Calculated properties

HSEsol predicts that AlCdGaSSe$_2$Te (space group #1) (remark: doubtful: it includes the strain energy of another functional's geometry) has a mixing energy relative to CdGaAlSSe$_3$ and CdGaAlSTe$_3$ in the P1 structure of 7.722 meV per atom.